When a (001)-oriented film of HfSiTa (around 7 Å in thickness, indices relative to the ordered structure's axes) is calculated with DFT (PBEsol), the WF is 3.38 eV.
When a (100)-oriented film of GeSbTa (around 7 Å in thickness, indices relative to the ordered structure's axes) is calculated with mBEEF, the WF is 4.53 eV.
When a (110)-oriented surface of Ag9Cu in P4/m (film thickness 18.0 Å) is calculated with DFT (r2SCAN), the WF is 4.01 eV.
We ran vdW-DF-cx on a (11-20)-oriented surface of K5P2Rb in P3m1 (film thickness 8.5 Å) (remark: doubtful) and found that its WF is 1.14 eV.
We ran DFT (PBEsol) on a (010)-oriented surface of Mo2RhTa3 in Cmmm (film thickness 13.4 Å) and found that its WF is 4.84 eV.
We ran DFT (r2SCAN) on a (100)-oriented surface of In3Pd2 in P4/mbm (film thickness 7.3 Å) and found that its WF is 4.49 eV.
When a (001)-oriented surface of Fe3Si4 in C2/m (film thickness 13.3 Å) is calculated with DFT (r2SCAN) (remark: doubtful), the WF is 4.33 eV.
We ran r2SCAN+SOC on the (100) surface of Ba8La in I4/mmm (12.6 Å film) and found that its WF is 2.36 eV.